First-principles data

single adsorbed molybdenum atom on (111)-oriented gold strained 3% in biaxial tension | r2SCAN+rVV10 (remark: this method missed its lab check on metal adatoms; functionals disagree on its spin; one such structure, met by chance) | adsorption energy referenced to the free atom, for the incorporated or reconstructed state -3.780 eV
a single Cu adatom on Mg(0001) | r2SCAN+rVV10 (remark: this method missed its lab check on metal adatoms; one such structure, met by chance) | adsorption energy referenced to the free atom, for the incorporated or reconstructed state -3.471 eV